orthorhombic Al1 Co5 Mo1 Nb1 (Amm2) by HISS (remark: doubtful: the cell isn't fully relaxed) → mean atomic volume 11.6 A^3/atom
rhombohedral Bi2 K2 Li1 Rb3 (R$\bar{3}$m) by MACE-MPA-0 (machine-learned potential) → mean atomic volume 42.1 A^3/atom
monoclinic Bi4 Br1 Ca4 Cl2 I1 O8 (Cm) by PBEsol → mean atomic volume 19.4 A^3/atom
trigonal Nb2 S1 Se1 Si1 (P3m1) by rev-vdW-DF2 → mean atomic volume 19.6 A^3/atom
VCr6 (C2/m) by MACE-MPA-0 (machine-learned potential) → mean atomic volume 12.0 A^3/atom
MgSe (I-43m) by HSEsol → mean atomic volume 32.5 A^3/atom
tetragonal Fe2 Mn1 N1 Zn1 (P4/mmm) by r2SCAN → mean atomic volume 11.4 A^3/atom
orthorhombic Be1 Hg3 S3 Te1 (Amm2) by r2SCAN → mean atomic volume 25.0 A^3/atom